Formula  Method  Remark  Density ρ [g/cm³]  Modulus of elasticity in tension [GPa]  Average coordination number Z  Mean nearest-neighbour bond distance [Å]  Formation energy [eV atom⁻¹]
amorphous As32Ge22Se30Te16  r²SCAN+rVV10  a learned potential made the glass  4.693  19.798  2.767  2.488  -0.027